Formula & Method & Remark & Result \\
\hline
Rh (110) on an AlNbO4 (110) substrate & r²SCAN+rVV10 with HSE06 band edges & this method failed a lab check: a barrier's change between two metals on one substrate & electron barrier height 1.51 eV; hole barrier height 3.60 eV \\
Sn (100) coating on TiO2 (101) (anatase type) & r²SCAN+rVV10 with HSE06 band edges & - & electron barrier height 0.194 eV \\
AuSn (10-10) on a BaMg2P2 (10-11) substrate & r²SCAN+rVV10 with HSE06 band edges & this method failed a lab check: a barrier's change between two metals on one substrate & electron barrier height 0.705 eV; hole barrier height 1.05 eV \\
Ag (111) on a MgNb2O6 (010) substrate, lattice match 3 & r²SCAN+rVV10 with HSE06 band edges & this method failed a lab check: a barrier's change between two metals on one substrate & electron barrier height 1.26 eV; hole barrier height 3.92 eV \\
ZrSi2 (010) on a Ca4Sb2O (001) substrate & r²SCAN+rVV10 with HSE06 band edges & this method failed a lab check: a barrier's change between two metals on one substrate & electron barrier height 0.195 eV; hole barrier height 1.17 eV \\
NbSe2 (0001) on a La2GeI2 (0001) substrate & r²SCAN+rVV10 with HSE06 band edges & this method failed a lab check: a barrier's change between two metals on one substrate & electron barrier height 0.489 eV; hole barrier height 0.146 eV \\
Cs (110) on a LaBr3 (10-10) substrate & r²SCAN+rVV10 with HSE06 band edges & this method failed a lab check: a barrier's change between two metals on one substrate & electron barrier height 0.539 eV; hole barrier height 3.86 eV \\
Ag (100) on a tetragonal PbTiO3 (100) substrate & r²SCAN+rVV10 with HSE06 band edges & this method failed a lab check: a barrier's change between two metals on one substrate & electron barrier height 0.433 eV; hole barrier height 2.42 eV \\